First-principles data

With r²SCAN+rVV10, we obtain for monoclinic Ca2Mn3ReO16 (space group Cm) a volume of 14 Å³/atom. With r²SCAN+SOC, we obtain for Pb substituting for In (Pb_In) (site 2 of 4) in orthorhombic RhIn5 (space group Pmma) (sublattice concentration 1/20) a density of states within about 0.4 eV of the Fermi level of 0.340 states/eV per atom. With r²SCAN+rVV10, we obtain for cubic LaCrCl6 (space group Fm-3m) a calculated band gap of 2.2 eV. With r²SCAN+D3(BJ)-ATM, we obtain for Rh3Zn (space group I4/mmm) a density of states within about 0.4 eV of the Fermi level of 0.801 states/eV per atom. Calculations on a neutral Zr vacancy (site 1 of 3) in Zr5C4N (space group C2/m) (30-atom cell, from the pure elements) with DFT-r2SCAN yield a formation energy of 9.5 eV. With DFT-HSE06, we obtain for gadolinium aluminate perovskite a largest spin moment on one atom of 6.934 μB. Experimentally, it has an ordered moment of 6.1 μB (for Gd, below 0.83 of the Néel temperature, neutron diffraction). With DFT-r2SCAN, we obtain for tetragonal FeCo5Ga4 (space group P4/mmm) (remark: doubtful) a formation energy of -0.2 eV/atom. With DFT-r2SCAN, we obtain for tetragonal LuPt5P (space group P4/mmm) a density of states within about 0.4 eV of the Fermi level of 0.235 states/eV per atom.